Computed values

compound & space group & case & functional & remark & result \\
\hline
La4Pt4SbAs3 & Imm2, No. 44 & - & r2SCAN & - & average DOS within approximately ±0.4 eV of the Fermi level 0.341 states/eV per atom \\
Ba3InO5 & I4/mcm, No. 140 & - & PBEsol & - & average DOS within approximately ±0.4 eV of the Fermi level 1.039 states/eV per atom; isotropic shear modulus μ (Hill approximation) 28.42 GPa; VRH Young's modulus 75.15 GPa; elastic constant C11 103.6 GPa; elastic constant C12 45.30 GPa; elastic constant C13 53.15 GPa \\
Co3NiSi2 & P-4m2, No. 115 & - & WC & - & average DOS within approximately ±0.4 eV of the Fermi level 1.110 states/eV per atom \\
Ba2SrCa7Cd2 & I4mm, No. 107 & - & rev-vdW-DF2 & - & average DOS within approximately ±0.4 eV of the Fermi level 1.207 states/eV per atom \\
Sc2HfC2 & Immm, No. 71 & - & r²SCAN+SOC & - & average DOS within approximately ±0.4 eV of the Fermi level 0.343 states/eV per atom \\
W2Ti2GeSi7 & P4mm, No. 99 & - & r²SCAN+D3(BJ)-ATM & - & average DOS within approximately ±0.4 eV of the Fermi level 0.311 states/eV per atom \\
Zr3NbN4 & Pm-3m & - & PBEsol & - & average DOS within approximately ±0.4 eV of the Fermi level 0.399 states/eV per atom; maximum zone-centre vibrational frequency of the computational cell 521.9 1/cm \\
HfZrV2Ge2 & P4mm & - & WC & - & average DOS within approximately ±0.4 eV of the Fermi level 0.491 states/eV per atom \\
CaZn2Al2 & Fmmm, No. 69 & - & HSE06 & - & average DOS within approximately ±0.4 eV of the Fermi level 0.312 states/eV per atom \\
Fe3Pt2Pd & P4/mmm, No. 123 & - & optPBE-vdW & - & average DOS within approximately ±0.4 eV of the Fermi level 0.806 states/eV per atom; spin polarisation near the Fermi level -48.64 %; maximum atom-resolved spin moment 2.936 μ_B \\
Ti2MoZr6N3 & C2/m, No. 12 & ε_[010] = -3%, uniaxial & HSE06 & - & average DOS within approximately ±0.4 eV of the Fermi level 0.498 states/eV per atom; strain-induced change in total energy 6.963 meV/atom; uniaxial tensile stress (negative in compression) -4.303 GPa \\
Hf2ZrGa3Al6 & Fmmm, No. 69 & (001) in-plane biaxial strain of -0.8% & PBEsol & - & average DOS within approximately ±0.4 eV of the Fermi level 0.316 states/eV per atom; strain-induced change in total energy 2.041 meV/atom; average in-plane stress (σxx + σyy)/2 (tensile > 0) -2.473 GPa \\
LaCo2NiCu2 & Cccm & - & HSE06 & doubtful: the average over energy may be far from the value at the Fermi level itself, and can even change the other way & average DOS within approximately ±0.4 eV of the Fermi level 0.295 states/eV per atom \\
pyrite-type RuTe2 & - & under an applied pressure of 3 GPa & WC & - & average DOS within approximately ±0.4 eV of the Fermi level 0.619 states/eV per atom \\
Nb6C2ON3 & Cm, No. 8 & - & PBEsol & - & average DOS within approximately ±0.4 eV of the Fermi level 0.152 states/eV per atom; isotropic shear modulus μ (Hill approximation) 165.5 GPa; VRH Young's modulus 416.5 GPa; maximum zone-centre vibrational frequency of the computational cell 727.1 1/cm; mixing energy relative to Nb3CN2 and Nb3CO2 in the Amm2 structure -50.73 meV/atom; Poisson's ratio νH in the Hill approximation 0.258 \\
Ga3AlNSb2As & Pm, No. 6 & - & PBEsol & - & average DOS within approximately ±0.4 eV of the Fermi level 0.148 states/eV per atom; maximum zone-centre vibrational frequency of the computational cell 520.1 1/cm; mixing energy relative to Ga3AlNAs3 and Ga3AlNSb3 in the Pm structure -6.227 meV/atom \\
Sc2PdZn & P4/mmm, No. 123 & - & HSEsol & - & average DOS within approximately ±0.4 eV of the Fermi level 0.504 states/eV per atom \\
Ga2B2N2SbAs & Cm, No. 8 & - & BEEF-vdW & - & average DOS within approximately ±0.4 eV of the Fermi level 0.094 states/eV per atom; mixing energy relative to GaBNSb and GaBNAs in the P3m1 structure 21.49 meV/atom \\
MgLaScCd & Imm2 & - & r²SCAN+SOC & - & average DOS within approximately ±0.4 eV of the Fermi level 1.000 states/eV per atom \\
TiMoGeC3 & P3m1, No. 156 & - & OFR2 & - & average DOS within approximately ±0.4 eV of the Fermi level 0.182 states/eV per atom \\
In3Ga2B2Bi7 & R3m, No. 160 & - & N12 & - & average DOS within approximately ±0.4 eV of the Fermi level 0.222 states/eV per atom \\
Ti3Mn2Fe & P4/mmm, No. 123 & - & optB88-vdW & - & average DOS within approximately ±0.4 eV of the Fermi level 0.922 states/eV per atom; spin polarisation near the Fermi level -25.77 %; maximum atom-resolved spin moment 0.626 μ_B \\
Fe3GaSi2 & P6/mmm, No. 191 & - & r2SCAN & - & average DOS within approximately ±0.4 eV of the Fermi level 0.349 states/eV per atom; maximum zone-centre vibrational frequency of the computational cell 455.3 1/cm; maximum atom-resolved spin moment 2.018 μ_B \\
CoPt4 & I4/m, No. 87 & - & HSE06 & - & average DOS within approximately ±0.4 eV of the Fermi level 0.456 states/eV per atom; spin polarisation near the Fermi level -31.52 %; maximum atom-resolved spin moment 2.508 μ_B \\